Computed values

BaAu2GaAl in I-4m2 | WC | density of states within about 0.2 eV of the Fermi level 0.548 states/eV per atom
monoclinic AgCdInSe₃(010) slab in Cm, film 8.5 angstroms in thickness | PBEsol+D3(BJ) | calculated smallest direct gap 1.090 eV
In5Al3N8 in Pm, neutral In-on-Al antisite (site 2 of 2), 32-atom cell | r²SCAN+D4 | calculated widest gap near the Fermi level 1.136 eV | calculated gap between filled and empty levels 1.136 eV
monoclinic BaIrO₃ in C2/c, Sc on the Ba site (10-fold site), 1 in every 6 substituted | HSE12s | density of states within about 0.4 eV of the Fermi level 0.252 states/eV per atom
orthorhombic Ti₂ZnN(001) slab in Cmcm, film 6.2 angstroms in thickness | rVV10 | density of states within about 0.2 eV of the Fermi level 0.785 states/eV per atom
tetragonal Co₃NiAg₂Al₆ in I4mm | HISS | density of states within about 0.4 eV of the Fermi level 0.201 states/eV per atom | spin polarisation near the Fermi level -15.38 % | largest spin moment on one atom 1.629 μB
tetragonal HgZn₂Te₃ in I-4m2 | Stillinger-Weber (force field) | shear modulus (Hill average) 17.69 GPa | Young's modulus (Hill average) 47.30 GPa | elastic constant C11 77.28 GPa | elastic constant C12 31.34 GPa | elastic constant C13 37.99 GPa | elastic constant C33 66.23 GPa
tetragonal In₂AsSb in P4/nmm, Si on the As site, 1 in every 8 substituted | PBEsol | density of states within about 0.4 eV of the Fermi level 0.388 states/eV per atom